Within r2SCAN meta-GGA, Mg2RhIrSn4 (No. 38) is found to have a mean Bader charge (Mg) of 1.57 e, a mean Bader charge (Rh) of -1.54 e, a mean Bader charge (Ir) of -1.94 e and a mean Bader charge (Sn) of 0.08 e.
CeCd3As3 (Cmcm) was studied in r²SCAN+rVV10, where its mean Bader charge (Ce) equals 1.63 e, its mean Bader charge (Cd) equals 0.53 e and its mean Bader charge (As) equals -1.07 e.
Tl2CeSe3 (No. 12) was studied in r²SCAN+rVV10, where its mean Bader charge (Tl) equals 0.55 e, its mean Bader charge (Ce) equals 1.83 e and its mean Bader charge (Se) equals -0.97 e.
C28H36N2O4S2 (No. 2) was studied in r²SCAN+rVV10, where its mean Bader charge (C) equals 0.22 e, its mean Bader charge (H) equals 0.01 e, its mean Bader charge (O) equals -1.21 e, its mean Bader charge (N) equals -1.27 e and its mean Bader charge (S) equals 0.37 e.